compound  symmetry  system  method  result
Bi2Sb4Se6Te3  -  two-dimensional structure, -1.2% biaxial strain in its plane  HSE06@PBE  CBM depth below vacuum 4.45 eV
AlInGa2O6  P-3m1  -  PBEsol  average electron effective mass 0.24 m_0
EuAl4  I4/mmm  -  PET-OMat-S (machine-learned potential)  atomic volume 21.3 Å³ per atom
Bi2Sb2Se3Te3  -  two-dimensional structure, -0.8% biaxial strain in its plane  LDA  total energy per atom referenced to zero strain 1.012 meV/atom; average in-plane stress σ2D (+ tensile, − compressive) -0.694 N/m